At the PBEsol+U level, V₇S₈ (space group No. 2) shows a highest polar longitudinal frequency of 378 cm-1. At the HSE06 with spin–orbit coupling level, electron transport in Lu₃TaO₇ (space group No. 2) shows a highest power factor over relaxation time (300 K) of 9.4 ×10¹⁰ W/(m K² s), a highest power factor over relaxation time (600 K) of 17 ×10¹⁰ W/(m K² s) and a highest power factor over relaxation time (900 K) of 23 ×10¹⁰ W/(m K² s).